Ni2Cu3Al3 (C2/m), biaxially strained by +1.5% in the (010) plane by PBEsol -> calculated band gap 0.00 eV
Pt3TeSe5 (P3m1) by PBE+D3(BJ) -> formation energy -0.37 eV/atom
Ge2Si5C5 (P3m1), P = 1 GPa by GFN1-xTB (tight binding) (remark: doubtful: it relaxed to a cell whose proportions differ from the given one's by over 8%) -> density of states within about 0.4 eV of the Fermi level 0.238 states/eV per atom
InNbO4 (Cmmm), lattice parameters set to BiNbO4 values by HSE06@PBE -> calculated smallest direct gap 3.483 eV